DFT results

PBEsol run on SnGdO (P4/nmm) (remark: doubtful) finished: mean density of states in a window of roughly ±0.4 eV centred on EF = 0.285 states/eV per atom
SCAN run on AlGaNAs (Pmn2_1), tin on the aluminum site (Sn_Al), 1 in every 8 substituted finished: mean density of states in a window of roughly ±0.4 eV centred on EF = 0.118 states/eV per atom